Calculated properties

[GGA-PBEsol] BaNb2O6Pb (P4/mmm): volume per atom = 13 A^3/atom
[PET-OMat-S (machine-learned potential)] Ag2GaInS4 (I-4), uniaxially strained by -1.6% along [001]: volume per atom = 24 A^3/atom